DFT results

* InAl₃As₄ in P4̄3m, cubic, Ta_In center, alloy with ordered site occupancies: HSE06 distance from the Ta atom to its nearest neighbour, As (charge +2) 2.49 Å, displacement of the Ta atom from the lattice site (charge +2) 0.03 Å, distance from the Ta atom to its nearest neighbour, As (charge +1) 2.51 Å, displacement of the Ta atom from the lattice site (charge +1) 0.03 Å, distance from the Ta atom to its nearest neighbour, As (charge 0) 2.54 Å, displacement of the Ta atom from the lattice site (charge 0) 0.01 Å